Crystal	Symmetry	Case	Method	PBEsol energy above the lower-energy polymorph reported for this attempt [meV/atom]
tetragonal LiTlO2	I41/amd, #141	compare: structure	PBEsol against the same structure	15
quartz-type BPO4	P3121	compare: structure	PBEsol against the same structure	32
ScPdAs	P-62m	compare: structure	PBEsol against the same structure	13
B20 RhSi	-	compare: structure	PBEsol against the same structure	2
LiOH·H2O	P2	compare: structure	PBEsol against the same structure	110
trigonal La2SeS2	P-3m1, #164	compare: structure	PBEsol against the same structure	33
TaC	P63/mmc	compare: structure	PBEsol against the same structure	57
BaF2	P4/nmm	compare: structure	PBEsol against the same structure	67
trigonal ThTe2	P-3m1, #164	compare: structure	PBEsol against the same structure	129
rhombohedral PbMnO3	R-3m, #166	compare: structure	PBEsol against the same structure	41
Heusler LuPt2In	-	compare: structure	PBEsol against the same structure	24
YPtAl	P-62m	compare: structure	PBEsol against the same structure	27